DFT results

With PBEsol, we obtain for NbP (space group I41md) (+0.75% biaxial strain in the (100) plane) a frequency of the lowest Γ-point optical mode (negative values denote imaginary frequencies) of 181.7 cm-1.
With revPBE+SOC, we obtain for a free-standing 2D crystal of MoSTe (remark: doubtful) an ionization potential of 5.76 eV.